{"compound": "Si", "space_group": "Fd-3m", "system": "substitutional B on the Si site at the 90° Shockley partial dislocation, Burgers vector 1/6⟨112⟩, line along ⟨110⟩, glide plane (111), core structure: glide set, with the double-period reconstruction, one defect per 15.4 Å of line", "method": "dielectric-dependent r2SCAN hybrid on r2SCAN geometries", "remark": "the same calculation in r2SCAN missed its lab check", "Eb to the dislocation (q = -1, Eb > 0 attractive) [eV]": 0.41}